Task: estimate the HSE06 hybrid DFT result for AlLa₂ [P4/mmm, tetragonal].
Answer: electronic density of states near the Fermi level (within about 0.2 eV) 0.710 states/eV per atom

Q: What does optB88-vdW give for InGaSb₂ [R3m, rhombohedral]?
A: The electronic density of states near the Fermi level (within about 0.2 eV) is 0.043 states/eV per atom.

Q: What does WC give for YGa3Al2 [P-3m1]?
A: The electronic density of states near the Fermi level (within about 0.2 eV) is 0.208 states/eV per atom.

Task: estimate the r2SCAN meta-GGA result for Zr₂CO [R3m, rhombohedral].
Answer: electronic density of states near the Fermi level (within about 0.2 eV) 0.136 states/eV per atom, direction-averaged ωp 2.062 eV, intraband plasma frequency ωp (E ∥ ab) 2.218 eV, intraband plasma energy for polarisation parallel to the c axis 1.709 eV, orientationally averaged ρλ figure of merit 45.89 10⁻¹⁶ Ω m² and ρ0λ within the basal plane 38.99 10⁻¹⁶ Ω m²

Q: What does r2SCAN meta-GGA give for InAu₂Bi [Pmmn, orthorhombic]?
A: The electronic density of states near the Fermi level (within about 0.2 eV) is 0.377 states/eV per atom, the G_Hill is 18.08 GPa, the modulus of elasticity (Hill average) is 50.63 GPa, the polycrystalline Poisson's ratio ν (Hill average) is 0.400, the polycrystalline longitudinal sound velocity is 2.962 km s⁻¹ and the aggregate shear-wave velocity VS is 1.208 km s⁻¹.

Q: What does WC give for IrPtCuAl [F-43m, cubic]?
A: The electronic density of states near the Fermi level (within about 0.2 eV) is 0.367 states/eV per atom and the ⟨vF⟩ is 5.981 10⁵ m/s.

Task: estimate the rVV10 result for HgSbP [Cm, monoclinic] (remark: doubtful: it relaxed to a cell whose proportions differ from the given one's by over 8%).
Answer: electronic density of states near the Fermi level (within about 0.2 eV) 0.131 states/eV per atom, G_Hill 9.54 GPa, modulus of elasticity (Hill average) 24.88 GPa, stiffness matrix element C11 60.01 GPa, stiffness matrix element C12 23.10 GPa and stiffness matrix element C13 15.80 GPa

Task: estimate the HSE06 hybrid DFT result for TaAgZnIn [P4mm, tetragonal] (with the lattice vectors of ZrAgZnIn).
Answer: electronic density of states near the Fermi level (within about 0.2 eV) 0.316 states/eV per atom and ⟨vF⟩ 5.685 10⁵ m/s

Q: What does HISS give for TaSe₂ [R-3m, rhombohedral] (under biaxial strain of +2% in the (0001) plane)?
A: The electronic density of states near the Fermi level (within about 0.2 eV) is 0.494 states/eV per atom and the ⟨vF⟩ is 5.684 10⁵ m/s.

Q: What does N12 give for Zr₂PdGe [P4/mmm, tetragonal]?
A: The electronic density of states near the Fermi level (within about 0.2 eV) is 0.877 states/eV per atom and the ⟨vF⟩ is 3.502 10⁵ m/s.

Task: estimate the vdW-DF-cx result for MgCdPt2In2 [P-4m2].
Answer: electronic density of states near the Fermi level (within about 0.2 eV) 0.407 states/eV per atom

Q: What does HSE06 hybrid DFT give for Ti2W2C3 [I4/mmm]?
A: The electronic density of states near the Fermi level (within about 0.2 eV) is 0.381 states/eV per atom.